Sr3PbAl2Sb2O12 in P-4m2, tetragonal was studied in r²SCAN, where its volume equals 12 Å³ per atom.

PtTe in P63/mmc, hexagonal was studied in r²SCAN, where its density equals 12.24 g/cm³, its energy above competing phases equals 195 meV/atom, its cohesive energy equals 4.16 eV/atom and its states at Fermi level equals 0.56 per eV per atom.

Within r²SCAN, La12AgIr5O36 in P-1, triclinic is found to have a volume of 15 Å³ per atom.

Within HSE06, TaO(AsO4) in P21/c, monoclinic is found to have a theoretical band gap of 5.3 eV.

Ti2Ir2SnS in I-42d, tetragonal was studied in r²SCAN, where its volume equals 18 Å³ per atom.

Within r²SCAN, Be3AlN3 in R3m, rhombohedral is found to have a volume of 7 Å³ per atom.

Co9Ge in P21/m, monoclinic was studied in r²SCAN, where its largest atomic moment equals 1.93 μB, its magnetisation equals 1.63 T, its size of the spin polarisation at Fermi level equals 63 % and its lead of parallel spins over the best other order equals 14 meV per magnetic atom.

Within r²SCAN, AgPo in P63/mmc, hexagonal is found to have a net magnetic moment of 0.0 μB per atom.